DFT results

compound & symmetry & system & functional & result & observed \\
\hline
ZrNb5 & Cmmm & - & r²SCAN & shortest Nb–Nb distance 2.81 Å; NN Zr–Nb separation 2.94 Å & - \\
Y₂SiAs & No. 63 & - & r²SCAN & reflectance at 450 nm 40 %; reflectance at 550 nm 38 %; reflectance at 633 nm 33 %; reflectance at 650 nm 35 % & - \\
PtFeV₂ & No. 123 & - & r²SCAN & maximum integrated spin magnetization within an atomic sphere 1.62 μ_B & - \\
C22H28Br2N4O2PtS2 & P-1 & - & r2SCAN+rVV10 & theoretical VBM–CBM gap 2.4 eV & - \\
Mg3Pd3In2 & Immm & - & r²SCAN & interband part of Im ε(ω) at a photon energy of 3 eV 6.8; interband part of Im ε(ω) at a photon energy of 5 eV 4.1 & - \\
InZnON & No. 26 & - & r²SCAN & magnitude of e²qQ/h at the In site 304 MHz; frequency of the uppermost In NQR line 48.9 MHz; Vzz at the O nucleus 1.36 ×10²¹ V/m²; EFG asymmetry parameter η at the O site 0.39; magnitude of e²qQ/h at the O site 0.841 MHz; frequency of the uppermost O NQR line 0.245 MHz & - \\
BaCuC₂O₆ & No. 2 & - & r²SCAN & mh* (5° from a) 1.6 mₑ; effective hole mass along a direction tilted 13° from the normal to the a–b plane 6.1 mₑ; hole mass 3° off the (010) normal 20 mₑ & - \\
FeCu₃S₄ & No. 215 & - & r²SCAN & ε′(633 nm) 3.7; imaginary relative permittivity (2nk) at 633 nm 9.7 & - \\
Ca₂BiO₆As & No. 36 & - & r²SCAN & hydrostatic pressure coefficient of the energy gap 3.4 meV/GPa; theoretical volume deformation potential of the band gap aV -0.22 eV; theoretical change in the smallest direct energy gap per unit volumetric strain -0.49 eV; inverse volume compressibility 66.1 GPa & - \\
C₉H₉FN₂O & No. 2 & - & r2SCAN+rVV10 & elastic stiffness constant C45 3.4 GPa; elastic stiffness constant C46 3.6 GPa; elastic stiffness constant C56 4.1 GPa & - \\
C₁₄H₁₂F₁₂I₂N₂ & No. 2 & - & r2SCAN+rVV10 & I 5p orbital occupancy per atom 4.8; centre of gravity of the occupied I 5p states with respect to the top of the valence band -0.70 eV; F 2p orbital occupancy per atom 5.2; centre of gravity of the occupied F 2p states with respect to the top of the valence band -6.04 eV & - \\
Ca4Au3Ge & Pmm2 & - & r²SCAN & unscreened intraband plasma energy 3.54 eV; smallest principal value of unscreened ħω_p 2.42 eV; first (lowest) plasmon energy 11.53 eV; plasmonic FOM (−Re ε/Im ε) at 633 nm 0.28; solar absorptivity of the opaque material 43 %; visible light transmittance of a 10 nm film 42 % & - \\
PaCs₂Br₂Cl₄ & No. 12 & - & r2SCAN+rVV10 & energy separation to the next valence band of the same spin 2.72 eV; energy distance to the opposite-spin VBM 2.75 eV & - \\
Nd2S3 & Pnma & - & r2SCAN shifted to the HSE06 gap & n(0) 2.64; optical dielectric constant 6.97; n at 589 nm 2.87; long-wavelength birefringence 0.036; birefringence value (Δn) at λ = 589 nm 0.047; lowest photon energy with direct absorption coefficient α_dir ≥ 1 μm⁻¹ 2.32 eV & Nd2S3 (γ, Th3P4-defect structure, I-43d): electronic permittivity 7.1 \\
Sn₃AlSc₅ & No. 193 & 119Sn Mössbauer parameters & r²SCAN & δIS (Sn, rel. to CaSnO₃ or SnO₂) 1.80 mm/s; electric quadrupole splitting at the tin nucleus 0.83 mm/s; Vzz at the Sn nucleus 8.66 ×10²¹ V/m²; EFG asymmetry parameter η at the Sn site 1 & - \\
Rh₂BaP₄ & No. 139 & - & r²SCAN & avg. Im ε_inter for λ from 800 to 2500 nm 19 & - \\